Calculated properties

[r2SCAN+rVV10] tetragonal CoPt(100) on top of cubic Cu3VS4(110): shortest interatomic distance across the interface = 2.25 angstrom, dipole potential step across the interface = -1.49 eV
[r2SCAN+rVV10 with HSE06 band edges] cubic AgBr(100) grown on cubic ScN(100): valence band offset ΔEv (positive if lower in the substrate) = -0.697 eV, conduction band offset ΔEc (positive if lower in the substrate) = 0.323 eV
[r2SCAN+rVV10 with HSE06 band edges] WTe2 on SnSe: conduction band offset ΔEc (positive if lower in the bottom layer) = -0.430 eV
[r2SCAN] Sc6Sn2O (P-3m1, trigonal): bulk modulus = 85 GPa